Calculated properties

When the band of the C-H stretch of CH bonded to two C and Hf (5 modes per cell) at the reacting site after the step O-Hf(C5H5)(NMe2)(OH)* + H2O → O-Hf(C5H5)(OH)2* + HNMe2 (earlier: HfCp(NMe2)3 binds at O-H and loses NMe2 as HNMe2, then H2O replaces the grafted group's NMe2 with OH, releasing HNMe2) on α-cristobalite SiO₂(101) with a single-silanol density of 4.9 nm⁻² (in-plane cell area of 1.6 nm²) is calculated with rev-vdW-DF2 (remark: such values missed their lab check in r2SCAN+rVV10; the product may have lower forms), the intensity-weighted average harmonic wavenumber is 3132 cm⁻¹.